First-principles data

| compound | system | functional | remark | result |
|---|---|---|---|---|
| hydroxyl-terminated α-Al2O3(0001), 15.3 bridging OH per nm² | reaction O-H* + Si2H6 → O-SiH3* + SiH4 (first ligand exchange), 1.37 nm² cell | rev-vdW-DF2//r2SCAN+rVV10 | not checked against measurements | precursor-state adsorption energy before reaction (negative = bound) -0.36 eV; reaction energy ΔE, separated reactants → separated products 0.55 eV; reaction energy ΔE, separated reactants → separated products, at the most favorable site found -1.05 eV; reaction energy excluding product desorption (separated reactants to adsorbed products) 0.25 eV; desorption energy of the gaseous product 0.30 eV |
| 4H-SiC(0001) that is otherwise covered with H | reaction Al(CH3)3(g) → Al(CH3)2* + CH3* (dissociative adsorption) at two neighbouring top atoms (bare Si and bare Si), 0.98 nm² cell | r2SCAN+rVV10 | not checked against measurements; its electronic state is in doubt | precursor-state adsorption energy before reaction (negative = bound) -0.47 eV; reaction energy relative to the separated reactants -3.29 eV |
| amorphous SiO2 surface with 1.4 free OH/nm² | etch step (*O)3Si(OH) + HCl(g) → (*O)3SiCl + H2O(g) (HCl replacing OH), at the Si that starts bonded to O at 1.62, O at 1.63, O at 1.65 and O at 1.66 Å, whose 1.62 Å bond breaks, 1.45 nm² cell | rev-vdW-DF2//r2SCAN+rVV10 | not checked against measurements; one patch of a glass that a learned potential made; one site of one small amorphous model; the surface is metastable, as it has a lower form | adsorption energy of the pre-reaction complex (negative if exothermic) -0.35 eV; overall reaction energy (isolated reactants to isolated products) 0.11 eV; final-state energy relative to the separated reactants (products still adsorbed) 0.02 eV; desorption energy of the gas-phase product 0.08 eV |
| amorphous Ta2O5 with 4.7 OH per nm² | reaction O-H* + Ti(OiPr)4 → O-Ti(OiPr)3* + iPrOH (first ligand exchange), 1.27 nm² cell | RPBE//r2SCAN+rVV10 | not checked against measurements; one patch of a glass that a learned potential made | precursor-state adsorption energy before reaction (negative = bound) 0.05 eV; reaction energy ΔE, separated reactants → separated products 0.13 eV; reaction energy ΔE, separated reactants → separated products, at the most favorable site found 0.23 eV; reaction energy excluding product desorption (separated reactants to adsorbed products) 0.29 eV; desorption energy of the gaseous product -0.16 eV |
| bare germanium (001) wafer surface, 2×1 reconstructed | reaction Ge2H6(g) → Ge2H5* + H* (dissociative adsorption) at neighbouring atoms of two dimers in one row (bare Ge and bare Ge), 2.56 nm² cell | HSE06-D3(BJ)//r2SCAN+rVV10 | not checked against measurements | precursor-state adsorption energy before reaction (negative = bound) -0.79 eV; reaction energy relative to the separated reactants -1.80 eV |
| β-Si3N4(0001) with NH2 and NH coverages of 6.0 and 6.0 nm⁻² | etch step (*N)2(*NH)Si(OH) + HF(g) → (*N)(*NH)SiF(OH) + *NH (HF breaking the Si-N back bond (to *N)), 1.50 nm² cell | HSE06-D3(BJ)//r2SCAN+rVV10 with a ωB97M-V cluster correction | not checked against measurements | adsorption energy of the pre-reaction complex (negative if exothermic) -0.68 eV; reaction energy from separated reactants to product 0.16 eV |
| H-covered Si(001)-2×1 with rebonded SB steps | reaction BH3(g) + H* → BH2* + H2(g) (exchange with a surface group; the two bonds swap partners) at a surface Si atom that is rebonded to a step, 4.73 nm² cell | ωB97M-V//r2SCAN+rVV10 | not checked against measurements | precursor-state adsorption energy before reaction (negative = bound) -0.65 eV |
| AlN(10-10) slab whose top Al atoms each carry one NH2 and whose top N atoms each carry one H | reaction N-AlMeCl* + H → N-AlCl(CH2)* + H2 (hydrogen abstraction by a radical; following N-H* + AlMe2Cl → N-AlMeCl* + CH4; the grafted Al is bonded to one N and one NH2 of the surface), 0.93 nm² cell | RPBE//r2SCAN+rVV10 | not checked against measurements; no other adsorption site was searched | energy of adsorption of the unreacted species (exothermic taken as negative) 0.10 eV |